Simulation summary

Al<sub>3</sub>GaP<sub>4</sub> (No. 215) by GGA-PBE (remark: doubtful: it includes the strain energy of another functional's geometry) -> ΔH<sub>mix</sub> relative to AlP (F-43m) and GaP (F-43m) 1.736 meV atom⁻¹